{"compound": "CoSi", "space_group": "P213", "system": "added P atom, having taken the site of one Si, which it pushed off", "method": "RPBE", "remark": "not checked against measurements; a lower pair with a displaced host atom isn't counted; may not be converged with the cell's size", "formation energy above that of the most favorable P site, at the Co-rich extreme where the formation energy of a native defect falls to zero [eV]": 6.05, "formation energy above that of the most favorable P site, at the Si-rich extreme where the formation energy of a native defect falls to zero [eV]": 4.32, "defect formation energy relative to the lowest-energy P site, with chemical potentials halfway between their extremes [eV]": 5.18}